1. ordered Sn0.25Ge0.75Te [Amm2, #38]: r2SCAN+rVV10 ρ_calc 6.185 g/cm^3, mean NN distance 2.816 Å, lattice parameter along the a axis 6.041 Å, unit-cell parameter b 6.053 Å, c-axis length 12.44 Å, average distance from Ge to its 6 nearest neighbors 3.021 Å